First-principles data

According to vdW-DF-cx, Cr2AlC MAX phase has a speed of sound for longitudinal waves of 8.26 km/s, a v_T of 5.05 km/s and a Debye temp. of 749 K. As measured, it has a longitudinal speed of sound of 8000 m/s (approximate, from two later studies), a transverse speed of sound of 4770 m/s, or 4.77 km/s (211 MAX phase) and a Debye temperature of 673 K (211 MAX phase, calorimetric). At the revTPSS level, YbPO4 (I41/amd, no. 141) shows a net magnetic moment μ of 0.17 Bohr magnetons per atom. At the vdW-DF-cx level, K3NaSn3Se8 (P4/nbm, no. 125) shows an E_f of -0.77 eV atom⁻¹. According to PBE0, CsCl-type NH4Cl (P-43m, no. 215) has a computed bandgap energy of 7.12 eV.